Simulation summary

HSE06 hybrid DFT run on monoclinic gallia, O-S pair (O_i–S_O), most stable geometry for each charge state (remark: not checked against measurements) finished: relaxation volume ΔV_rel of the 0 charge state = 20.0 Å³, biaxial strain coefficient of the formation energy, (001) plane, tensile strain positive, charge state q = 0 = -229 meV/%, ∂E_form/∂ε for [100] uniaxial loading with free lateral relaxation, tensile strain positive, charge 0 = -31 meV/%